Simulation summary

crystal; symmetry; system; method; remark; net magnetic moment [μB/atom]
Fe10GaSn5; Immm; -; GGA-PBEsol; -; 1.26
RuCo2PtAl4; -; (11-20) film, about 8 Å thick ({110} on the underlying cubic axes), with Si for the outermost Al; HSE; -; 0.32
cubic TaMn(1 1 0) surface; Pm-3m; 6.4 Å thin film; HISS; -; 0.64
tetragonal Ir3Co4Pt(1 1 0) surface; P4mm; 3.7 Å thin film; r²SCAN; -; 1.46
IrCo; -; slab cut parallel to the (010) plane, ~8 Å slab cut parallel to the {0001} planes of the hexagonal parent structure; WC; -; 0.71
HfTi2Se; -; slab cut parallel to the (110) plane, film thickness ~10 Å, plane indexed on the ordered lattice, V replacing the outermost Ti atoms; r²SCAN; -; 0.45
orthorhombic CaMn2NP; Cmcm; -; BEEF-vdW; -; 0.60
monoclinic Tl2ReBr6; C2/m; nanosheet, 2 monolayers; LDA; not the ground state; 0.33
rhombohedral PdNiCu2(11-20) surface; R-3m; 3.9 Å thin film; HSE; -; 0.22
tetragonal Cs2ReFBr5(1 0 0) surface; I4mm; 3.7 Å thin film; GGA-PBEsol; not the ground state; 0.33
orthorhombic FeCo6Ga5(0 1 0) surface; Cmmm; 12.1 Å thin film; r²SCAN; -; 0.61
NbCo2Ni2Ag; Imm2; -; GGA-PBEsol; -; 0.21